When a Pd atom occupying a Si lattice site in A15 Cr₃Si (1 in 8) is calculated with GGA-PBEsol, the electronic density of states near the Fermi level (within about 0.4 eV) is 0.703 states/eV per atom.